Simulation summary

second transition state in the aqueous cleavage of the Zn-O bond of Zn(OH)(H2O)2-OSn(OH)3 (a cluster model of an oxide of In, Ga, Zn or Sn, such as IGZO or ITO) by HCl, 3 further explicit waters, etchant at 1 mol/L, its parts already together, a path on which the metal first binds the new group; at this point: Zn-O breaks by ωB97M-V/SMD//B3LYP-D4 => Zn-O Wiberg bond order (bond to the leaving group) 0.04
amorphous In-Zn oxide (In:Zn = 1:2), O atom (bonded to 2 In and 2 Zn; 3.57 Å from the defect) at interstitial H (charge -1; as H on metal; nearest metals Zn at 1.6 Å, In at 1.8 Å, Zn at 2.4 Å, Zn at 2.9 Å and Zn at 3.1 Å) by r²SCAN (remark: such values missed their lab check; a learned potential made the glass; usually not the lowest form at this charge) => quadrupole coupling C_Q of ¹⁷O 1.19 MHz, field-gradient asymmetry η 0.79
the reaction SiI3CH3* → SiI2CH3* + I* on Si/Ti-terminated Ti5Si3(0001) by harmonic transition-state theory on rev-vdW-DF2 (remark: this method missed its lab check on barriers; the program warned about an electronic state; it probably has a faster way to split; DFT didn't follow the whole path) => log10 of the forward rate constant in s⁻¹ (200 °C) 10.5, log10 of the forward rate constant in s⁻¹ (300 °C) 10.9, log10 of the forward rate constant in s⁻¹ (400 °C) 11.1, log10 of the backward rate constant in s⁻¹ (300 °C, per site at unit coverages) -18.5, log10 of the reaction probability per collision from the gas (300 °C) 0.0
HfSiO4 glass, reaction Si-O + H2S → Si-SH + H-O of one molecule with one Si-O bond, scission of one typical 1.66 Å bond, first shell of attacked Si: 4 O, of departing O: 1 Si + 2 Hf, O-centered angles involving this bond 100° and 101° by rev-vdW-DF2 on r²SCAN+rVV10 geometries (remark: barely checked against measurements; a learned potential made the glass; probably about 0.2 eV too low, to judge by coupled cluster on molecules; the search is unsure in glasses with a metal; leaves out any barrier to the bond's final parting; a higher saddle may lie on the way) => transition-state energy (relative to the free gas and the empty glass) 2.03 eV, activation barrier (from the molecule's lowest state beside the bond) 1.90 eV
Hf(NH2)I3* dissociation to Hf(NH)I3* + H* on the HfN(100) surface exposing both Hf and N by rev-vdW-DF2 (remark: this method missed its lab check) => activation barrier from the adsorbed reactant 1.35 eV
aluminum nitride, Ti–Ca complex (TiAl–CaAl), charge +1, spin 1/2, about C1 symmetry, nucleus: N with 3 Al at 1.90 to 1.94 Å and 1 Ca at 2.21 Å, with the most spin by HSE06 => isotropic ¹⁴N hyperfine coupling a 24.0 MHz, axial ¹⁴N hyperfine coupling b (A∥ = a + 2b) 35.7 MHz, quadrupole coupling eQVzz/h of ¹⁴N 5.05 MHz, field-gradient asymmetry η 0.02, net spin on the atom (in its Voronoi cell) 0.750 electrons, net s spin on the atom (in its PAW sphere) 0.018 electrons
bare NiSi(010), in the setting Pnma, whose b is the shortest axis, N atom (bonded to 2 C and Hf, and to Si of the surface) of intact adsorbed HfCp(NMe2)3, coverage 0.44 per nm² by r²SCAN on r²SCAN+rVV10 geometries (remark: the thin slab distorts; the surface is metastable, as it has a lower form) => Bader charge of N (ground state) -1.48 e, Bader charge of N (with the core hole, counting its charge) -1.32 e, adsorbate's gain of Bader electrons with the core hole (which overstates the charge transfer) 0.44
IGZO (space group P2/m), vacancy–W complex (VZn–WIn), Ga and Zn ordered in rows, charge 0, spin 1/2, on the In site with 6 O at a mean 2.19 Å, about C1 symmetry, nucleus: In with 6 O at 2.15 to 2.23 Å, 3.34 Å from the atom with the most spin by r²SCAN on HSE06 geometries (remark: sensitive to the k-mesh; the isotropic part lacks core polarization) => isotropic ¹¹⁵In hyperfine coupling a 540 MHz, axial ¹¹⁵In hyperfine coupling b (A∥ = a + 2b) 4.22 MHz
an As vacancy with added 2 H near the interface of Al2O3 on Ga-terminated GaAs(001), 1.7 Å into the GaAs from interface 1, the upper cation-terminated (001) face of GaAs against Al2O3 by HISS (remark: one site in one model; the defect moves or rebonds away from this site; includes a wider rearrangement of the stack; a lower state of another sort isn't counted; not checked against measurements) => passivation reaction energy (negative if exothermic) exchanging atoms with H2 molecules (Fermi level at mid-gap of GaAs) -1.41 eV
bare (100) face of MgO, Zr atom (bonded to 4 N, and to O of the surface) of intact adsorbed Zr(NMe2)4, areal coverage of 0.71 per square nanometer by r²SCAN ΔSCF on r²SCAN+rVV10 geometries (remark: not checked against measurements; less sure for a transition metal in a compound) => core-level Zr 3d5/2 binding-energy shift (relative to Zr bonded to 4 N in gaseous Zr(NMe2)4) -0.12 eV, initial-state part of the Zr 3d5/2 shift (relative to Zr bonded to 4 N in gaseous Zr(NMe2)4) 0.73 eV, final-state (screening) part of the Zr 3d5/2 shift (relative to Zr bonded to 4 N in gaseous Zr(NMe2)4) -0.85 eV
aqueous conversion of [Zr(C6H5O7)(H2O)5]⁺ (square antiprismatic, singlet, ligand bound by 1 alcohol O and 2 carboxyl O, protonated at carboxyl O) to [Zr(C6H5O7)(H2O)4]⁺ (capped trigonal prismatic, singlet, ligand bound by 1 alcohol O and 2 carboxyl O, protonated at carboxyl O), balanced by liquid water; ligand, in any protonation state: citrate by PBE0-D3(BJ)/SMD//B3LYP-D4 with no outer waters (remark: not checked against measurements) => standard Gibbs energy change at 25 °C -0.5 kJ/mol
bare GaP(110), etch step *Ga + *PH2 + HCl(g) → *Ga-Cl + PH3(g) (HCl turning PH2 into PH3; once the site has reacted with 2 HCl), 1.25 nm² cell by HSE06-D3(BJ)//r²SCAN+rVV10 (remark: not checked against measurements) => adsorption energy before reaction (negative if bound) -0.45 eV, reaction energy (from the separated reactants to the separated products) 0.88 eV, reaction energy (from the separated reactants to the separated products, at the best site found) -0.53 eV, reaction energy (from the separated reactants to the adsorbed products, before desorption) -0.32 eV
β-Si3N4(0001) with 6.0 Si-H and 6.0 NH per nm², etch step (*N)2(*NH)SiH + H2O(g) → (*N)2(*NH)Si(OH) + H2(g) (H2O replacing H), 1.50 nm² cell by HSE06-D3(BJ)//r²SCAN+rVV10 (remark: not checked against measurements) => adsorption energy before reaction (negative if bound) -0.38 eV, reaction energy (from the separated reactants to the separated products) -0.94 eV, reaction energy (from the separated reactants to the separated products, at the best site found) -1.06 eV, reaction energy (from the separated reactants to the adsorbed products, before desorption) -1.02 eV, desorption energy of the gaseous product 0.08 eV
silicon carbodiimide nitride (space group Aea2), W incorporated on the Si sublattice (WSi) by DD-RSH-CAM => highest stable charge 2 e
TaH2(CH3O)3 + H2 → TaH3(CH3O)2 + CH3OH (gas-phase protonolysis) by PW6B95-D3(BJ)//ωB97X-D3(BJ) (remark: the same calculation in ωB97M-V missed its lab check on activation energies; the saddle lies below the separated products) => activation enthalpy at 298 K (from separated reactants, singlet path) 113.5 kJ/mol
monoclinic zirconia (space group P21/c), Ta–La complex (TaZr–LaZr), charge -1, spin 1/2, about C1 symmetry, nucleus: O with 1 Zr at 2.02 Å, 1 Ta at 2.03 Å and 1 La at 2.41 Å, 2.03 Å from the atom with the most spin by PBEsol on HSE06 geometries => isotropic ¹⁷O hyperfine coupling a 4.75 MHz, axial ¹⁷O hyperfine coupling b (A∥ = a + 2b) -1.76 MHz, quadrupole coupling eQVzz/h of ¹⁷O -1.69 MHz, net spin on the atom (in its Voronoi cell) 0.030 electrons
the reaction Ni(dmap)2* + H* → Ni(dmap)* + Hdmap* on Al-terminated Ni2Al3(10-11), Hdmap: 1-dimethylamino-2-propanol, dmap: 1-dimethylamino-2-propoxide by RPBE//rev-vdW-DF2 (remark: this method puts whole depositions too far uphill) => reaction energy (each species adsorbed separately) 0.49 eV
amorphous In-Ga oxide (In:Ga = 1:5), In atom (bonded to 5 O; 3.42 Å from the defect) at an O vacancy (charge +2; the missing O was bonded to 3 Ga; nearest metals Ga at 2.2 Å, Ga at 2.3 Å, Ga at 2.3 Å, Ga at 3.4 Å and In at 3.4 Å) by HSE06 on r²SCAN geometries (remark: such values missed their lab check, which had only other elements; a learned potential made the glass; the sign means little, as η is near 1) => quadrupole coupling C_Q of ¹¹⁵In 258 MHz
surface reaction MoO2Cl2* + H* ⟶ MoO2Cl* + HCl* over Si-terminated Mo3Si(110) with 14.8 nm⁻² of preadsorbed H, slab cell with a surface area of 1.35 nm² by harmonic transition-state theory on optB88-vdW//rev-vdW-DF2 (remark: the same calculation in rev-vdW-DF2 missed its lab check on clean surfaces' barriers; the layer rearranges into a higher form than its reference, and a lower one may exist; an adsorbed state may be short-lived; may be too fast, as any rise to the separated fragments isn't counted) => log10 of the forward rate constant in s⁻¹ (200 °C, per site at unit coverages) 3.2, log10 of the forward rate constant in s⁻¹ (300 °C, per site at unit coverages) 5.1, log10 of the forward rate constant in s⁻¹ (400 °C, per site at unit coverages) 6.4
ruthenium monosilicide (space group Pm-3m), Zn incorporated on the Ru sublattice (ZnRu) by RPBE on r²SCAN geometries (remark: not checked against measurements) => solution energy (against bulk Zn and bulk Ru) 3.18 eV
amorphous indium gallium zinc oxide with an atomic ratio of In:Ga:Zn = 1:4:1, O atom (of those within 4 Å) whose 1s level changes most at an O vacancy (charge 0) by LAK with a full core hole on r²SCAN geometries (remark: such values missed their lab check; a learned potential made the glass; some sites may ionize in a larger cell; some sites include a lasting rearrangement of the glass) => scatter (1σ) of the shift of the centroid of the O K-edge absorption (over 32 sites) 0.21 eV, shift of the centroid of the O K-edge absorption (relative to the same atom without the defect, mean over the 8 sites where it's bonded to 3 Ga) 0.00 eV, shift of the centroid of the O K-edge absorption (relative to the same atom without the defect, mean over the 8 sites where it's bonded to 1 In and 2 Ga) -0.19 eV, shift of the centroid of the O K-edge absorption (relative to the same atom without the defect, mean over the 3 sites where it's bonded to 1 In, 1 Ga and 1 Zn) 0.07 eV
In(CH3)I2 + HI → InI3 + CH4 (gas-phase protonolysis) by r²SCAN-D4//ωB97X-D3(BJ) => reaction enthalpy at 298 K -144.3 kJ/mol
silver, Sn-vacancy complex (VAg–SnAg), at the global minimum of its migration energy profile by PBEsol (remark: a rival form or path lies close; this method missed its lab check) => lowest principal value of the elastic dipole (positive if it expands the crystal) -0.5 eV, middle principal value of the elastic dipole (positive if it expands the crystal) -0.3 eV, highest principal value of the elastic dipole (positive if it expands the crystal) 0.0 eV
HfO2 (polar orthorhombic, No. 29) doped with Sc and P on 3.12% and 3.12% of the cation sites respectively, fully relaxed, single Hf30ScPO64 SQS by HSE06 => mean static permittivity (at fixed strain) 21.5, static permittivity along the long axis a (at fixed strain) 18.5, static permittivity along b (at fixed strain) 22.4, static permittivity along the polar axis c (at fixed strain) 23.5
cubic scandium oxide, Al interstitial defect (Al_i), at the global minimum of its migration energy profile by HSE06 (remark: a rival form or path lies close; not checked against measurements) => lowest principal value of the elastic dipole (positive if it expands the crystal) (charge +3, Fermi level at the valence band top) 16.8 eV, middle principal value of the elastic dipole (positive if it expands the crystal) (charge +3, Fermi level at the valence band top) 17.9 eV, highest principal value of the elastic dipole (positive if it expands the crystal) (charge +3, Fermi level at the valence band top) 21.1 eV
InGaZnO4:I (R3m, 2.78% substitution on the O site, [I] = 1.4×10²¹ cm⁻³), layered host with Ga and Zn in separate planes, neutral periodic dopants, site surrounded by 1 Ga and 3 Zn, undoped r2SCAN lattice kept, no SOC by r²SCAN (remark: not checked against measurements) => Fermi level above the conduction band edge (undoped host with as many electrons in jellium) 1.344 eV
amorphous Ga-Zn oxide (Ga:Zn = 1:2), O atom (bonded to 1 Ga and 2 Zn at 1.82 to 1.92 Å), defect-free, quenched sample 7 by r²SCAN with semicore states (remark: such values missed their lab check; a learned potential made the glass) => quadrupole coupling C_Q of ¹⁷O 5.69 MHz
MgZnO2 (Pmc21) with In on 12.5% of the Zn sites (2.6×10²¹ cm⁻³), ordered alloy, periodic array of neutral dopants, at the undoped r2SCAN lattice, no spin-orbit coupling by r²SCAN (remark: the same calculation in HSE06 missed its lab check) => computed change in the band gap (undoped host with as many electrons in jellium) -0.062 eV, rise of the absorption edge (undoped host with as many electrons in jellium) 1.539 eV, optical effective mass (undoped host with as many electrons in jellium) 0.599 m_e, unscreened plasma energy (undoped host with as many electrons in jellium) 2.47 eV
Si3H8* dissociation to SiH3SiH2SiH2* + H* on the (10-12) face of Si-terminated NbSi2 carrying 3.9 N(CH3)2 per nm², slab cell with a surface area of 1.53 nm² by optB88-vdW//rev-vdW-DF2 (remark: not checked against measurements; an adsorbed state may be short-lived; it may split as it lands; the layer rearranges into a higher form than its reference, and a lower one may exist; an adsorbate has partly split) => reaction energy (each species adsorbed separately) -0.33 eV
RhSi (space group Pnma), Ag migration by the vacancy mechanism, on Si's site, paired with a vacancy of Si, axes b < a < c by PBEsol on r²SCAN geometries (remark: the same calculation in r2SCAN missed its lab check) => activation energy of diffusion at a fixed vacancy concentration 0.43 eV
amorphous indium gallium zinc oxide with an atomic ratio of In:Ga:Zn = 1:3:6, O atom (bonded to 2 Ga and 1 Zn; 2.72 Å from the defect) at an O vacancy holding one H (charge -1; as H on metal; the missing O was bonded to 1 Ga and 3 Zn; nearest metals Ga at 1.8 Å, Zn at 2.0 Å, Zn at 2.0 Å, Zn at 2.6 Å and In at 3.3 Å) by r²SCAN (remark: such values missed their lab check; a learned potential made the glass; it may ionize in a larger cell; metals trap two of the electrons, and in HSE06 such forms are almost never as stable as charge +1) => quadrupole coupling C_Q of ¹⁷O 4.35 MHz, field-gradient asymmetry η 0.46
a-SiO2 terminated by OH at an areal density of 4.1 nm⁻², band of the C-C stretch of CH bonded to two C and Ru (mixed with the bend of CH bonded to two C and Ru; 3 modes per cell) at the reacting site before the step O-H* + O-Ru(EtCp)* → (O)2Ru* + EtCpH (earlier: Ru(EtCp)(dmpd) binds at O-H and loses dmpd as Hdmpd; dmpd = 2,4-dimethylpentadienyl), 1.5 nm² per periodic cell by PBEsol (remark: one small patch, and a learned potential made the glass) => mean length of the stretching bonds 1.438 Å